Nb3MoRu2 in P4/mmm by DFT (PBEsol) (remark: without LO-TO splitting) → top zone-centre optical mode 247 1/cm
NaSnF2Br in P21/m, No. 11 by DFT (PBEsol) (remark: doubtful) → hole eff. mass (directional harmonic avg.) 1.225 m0
Ca2Sn2AsP in P4mm, No. 99 by PET-OMAD-S (machine-learned potential) → compression modulus 46 GPa
InGeTe3 in P-31m, No. 162 by r2SCAN+D3(BJ) → a 7.144 Å, length of lattice vector c 7.227 Å, mass per unit volume 5.928 g/cm3, avg. NN distance rNN 2.628 Å, average distance between In and its 6 nearest neighbours 3.012 Å
Ga5Sb2AsSe3 in Pmm2 by PET-OMAD-S (machine-learned potential) → ΔEf -0.32 eV per atom
Hf4SnAsN2 in P-6m2, neutral Hf-on-Sn antisite, 32-atom cell, from the pure elements by DFT (PBEsol) (remark: doubtful) → ΔEf 0.95 eV
VMo3Ge5Si3 in Pm, No. 6, tin at the germanium position (site 1 of 5), 1 out of 10 by r2SCAN meta-GGA → D(E) averaged from about 0.4 eV below to about 0.4 eV above EF 0.268 states/eV per atom
Zr2Ir in I4/mcm, No. 140 by DFT (PBEsol) → average volume per atom 19.6 Å3/atom